DFT results

compound	case	method	remark	highest occupied electronic level measured from that of the polar Pca2_1 film, with energies lined up at the anions [eV]	CBO with respect to the polar Pca21 film, aligned at the anions [eV]
Y-doped m-ZrO2 (P21/c), 12.5 cat% Y, with 3.12% compensating O vacancies	in-plane lattice fixed to the polar phase's (111) plane at +2% biaxial strain, most stable orientation of this phase, one Zr28Y4O62 special quasirandom structure	HSE06 on r2SCAN+rVV10 geometries	not checked against measurements; the polar phase is strongly distorted; a more distorted form of the stress-free polar phase is lower	-0.18	-0.11
nitrogen-doped polar orthorhombic ZrO2 (space group Pca2_1), N on 3.12% of anion sites, compensating V_O on 1.56% of O sites	lattice-matched to the (001) plane of the polar phase at +2% biaxial strain, in its own lowest-energy orientation, Zr32O61N2 supercell	HSE06 on r2SCAN+rVV10 geometries	not checked against measurements	-0.16	0.03
strontium-doped tetragonal Hf0.5Zr0.5O2 (space group P42/nmc) with Sr on 3.12% of its cation sites and compensating vacancies on 1.56% of its O sites	in-plane lattice fixed to the polar phase's (001) plane at -1% biaxial strain, most stable orientation of this phase, one Zr16Hf15SrO63 special quasirandom structure	HSE06 on r2SCAN+rVV10 geometries	not checked against measurements	-0.02	0.43
antipolar Pbca phase of HfO2 with Ca substituted on 6.25% of the cation sites and 3.12% of the O sites vacant for charge compensation	in-plane lattice fixed to the polar phase's (111) plane at -2% biaxial strain, most stable orientation of this phase, one Hf30Ca2O62 special quasirandom structure	HSE06 on r2SCAN+rVV10 geometries	not checked against measurements	-0.11	0.33